First-principles data

Within r2SCAN meta-GGA, the (0 0 1) Al3 Ga2 Zr1 surface (C2/c) (film 15.6 angstroms in thickness) is found to have a D(E) averaged from about 0.2 eV below to about 0.2 eV above E_F of 0.265 states/eV per atom. Within r2SCAN+rVV10, the (100) surface of GaI2 (C2) (12.4 Å film) is found to have an ionization potential of 6.60 eV. the (0 1 0) Ag1 Pt2 Ru3 surface (Cm) (film 6.8 angstroms in thickness) was studied in mBEEF, where its electron work function equals 4.68 eV. Within r2SCAN meta-GGA, the (0 1 0) Cd1 Mg1 Se4 Zn2 surface (Cm) (film 6.2 angstroms in thickness) is found to have an ionization potential of 5.98 eV. the (0 0 1) Cu1 Fe1 Pd3 surface (Cmcm) (film 7.7 angstroms in thickness) was studied in HSE06 hybrid DFT, where its D(E) averaged from about 0.2 eV below to about 0.2 eV above E_F equals 0.261 states/eV per atom, its spin polarization ratio near the Fermi energy equals -17.83 % and its max. atomic spin moment m_s equals 3.793 Bohr magnetons. A (010) thin film of Li2 O3 Pb1 (t ≈ 14 Å, outermost Pb atoms replaced with Zr) was studied in vdW-DF-cx, where its E_vac − E_CBM equals 4.97 eV. A neutral vacant yttrium site (VY) in Ni3 Si2 Y1 (P63/mmc) (36-atom supercell, elemental reference states) was studied in TPSS (remark: doubtful: it includes the strain energy of another functional's geometry), where its formation enthalpy equals 4.89 eV. Within HSE06 hybrid DFT, the (100) surface of Pb3SnSe4 (I4/mmm) (9.1 Å film) is found to have a calculated energy gap of 0.86 eV.